First-principles data

monoclinic BaSe3Si (space group C2/m, no. 12), (001) surface, 16.0 Å film | rev-vdW-DF2 | electron affinity: 2.9 eV
orthorhombic Cu2S3Si (space group Fdd2, no. 43), (010) surface, 11.0 Å film | r2SCAN | electron affinity: 4.4 eV
La2OS2, (010) surface slab, about 8 Å thick (on the ordered crystal's own axes), with Se for the outermost S | LDA | electron affinity: 3.3 eV
Ba3In2Bi4 (space group C2/m), (010) surface, 7.4 Å film | optB88-vdW | electron affinity: 3.3 eV
rhombohedral AsGa2In2N3 (space group R3m, no. 160), (11-20) surface, 8.9 Å film | HSE06 (remark: doubtful: this k-mesh is coarse for a metal) | electron affinity: 4.5 eV
monoclinic ordered Cs0.2Rb0.8F (space group C2/m, no. 12), (010) surface, 4.0 Å film | PBEsol | electron affinity: 0.9 eV
orthorhombic Pb4S4SeSn (space group Imm2, no. 44), (010) surface, 8.9 Å film | HISS+SOC | electron affinity: 3.7 eV
monoclinic BaNb2O8Sn (space group C2/m, no. 12), (110) surface, 10.0 Å film | HSE06 | electron affinity: 2.2 eV
Cd2HgTe3, (100) surface slab, about 14 Å thick ({11-20} on the underlying hexagonal axes), with S for the outermost Te | HISS | electron affinity: 4.2 eV
Al2AsSb (space group Pmc21), (010) surface, 14.4 Å film | HSE06 | electron affinity: 3.9 eV
MoSTe, Sb_Mo (8-fold site) in a sheet, 1 in 12 | r2SCAN | electron affinity: 4.9 eV
trigonal Hf2S6Sn (space group P-31m, no. 162), nanosheet, 1 layer | rVV10 | electron affinity: 6.0 eV
tetragonal CaMnP2Rh (space group I-4m2, no. 119), (100) surface, 3.9 Å film | MS-B86bl | electron affinity: 3.1 eV
rhombohedral ordered Cd0.8Zn0.2S0.8Se0.2 (space group R3m, no. 160), (11-20) surface, 4.1 Å film | HSE06 | electron affinity: 3.5 eV
orthorhombic CGe9 (space group Imm2, no. 44), (100) surface, 7.7 Å film | HSE06 | electron affinity: 4.4 eV
ZnVO3 (space group Cmcm), (010) surface, 15.2 Å film | PBEsol | electron affinity: 4.7 eV
orthorhombic zinc metasilicate (space group Pnc2, no. 30), (010) surface, 14.4 Å film | HISS | electron affinity: 2.7 eV
Ge2O6Zr, (10-11) surface slab, about 12 Å thick (on the ordered crystal's own axes), with S for the outermost O | HSE06 | electron affinity: 3.4 eV
Ag2H2F5 (space group Immm), (100) surface, 7.1 Å film | r2SCAN | electron affinity: 6.7 eV
rhombohedral ordered CdSe0.6Te0.4 (space group R3m, no. 160), (010) surface, 6.6 Å film | PBEsol | electron affinity: 4.0 eV
o-FeLuO3, (100) surface, 8.3 Å film | HSE12s | electron affinity: 3.2 eV
monoclinic Ga2InPSb2 (space group Cm, no. 8), (010) surface, 6.4 Å film | HSE06 | electron affinity: 4.4 eV
SrAgBi (space group F-43m), (110) surface, 7.5 Å film | HISS+SOC | electron affinity: 3.2 eV
orthorhombic IScTe (space group Pmmn, no. 59), nanosheet, 1 layer | mTASK | electron affinity: 3.7 eV